| Crystal | Space group | Method | Remark | Energy relative to the C2 structure [meV/atom] |
|---|---|---|---|---|
| MgZnO2 | R-3m | GGA-PBEsol | - | -17.87 |
| stishovite (SiO$_2$) | P4$_2$/mnm, tetragonal | r²SCAN | doubtful: it includes the strain energy of another functional's geometry | 87.83 |